Calculated properties

Calculations on an Al-for-Ga substitution (Al_Ga) in gallium nitride (GaN) (C3v-symmetric defect, net charge 0) with RPBE at r2SCAN's lattice yield a mean distance from Al to 4 N neighbours (for the defect's Al) of 1.891 Å.
Calculations on the reaction Rh(acac)(CO)2* → Rh(CH3C(O)CHC(CH2)O)(CO)2* + H* on Rh(211) precovered with 7.9 O per nm² (1.78 nm² cell, acac: acetylacetonate) with harmonic transition-state theory on r2SCAN+rVV10//rev-vdW-DF2 (remark: the same calculation in rev-vdW-DF2 missed its lab check on clean surfaces' barriers; the surface itself rearranges; the layer rearranges into a higher form than its reference, and a lower one may exist; the slab's lower magnetic state isn't used; may be too fast, as any rise to the separated fragments isn't counted) yield a log10 of the forward rate constant in s⁻¹ (200 °C) of 3.9, a log10 of the forward rate constant in s⁻¹ (300 °C) of 5.3 and a log10 of the forward rate constant in s⁻¹ (400 °C) of 6.3.
With HSE06 on r2SCAN geometries, we obtain for a Zn atom (bonded to 4 O; 3.19 Å from the defect) at an O vacancy (charge +2; the missing O was bonded to 2 In and 2 Zn; nearest metals Zn at 2.3 Å, Zn at 2.4 Å, In at 2.5 Å, In at 2.6 Å and Zn at 2.9 Å) in amorphous indium zinc oxide with an atomic In:Zn ratio of 1:3 (remark: such values missed their lab check; a learned potential made the glass; the sign means little, as η is near 1) a quadrupole coupling C_Q of ⁶⁷Zn of -16.7 MHz.
Calculations on disilicon dinitride oxide (Si2N2O) (#36) (sinoite, cell setting a > b > c, stretched along [001] with the remaining stresses relaxed) with DFT-r2SCAN yield a stiffness of the softest long-wavelength acoustic wave (at 17.5% tensile strain) of 45.3 GPa.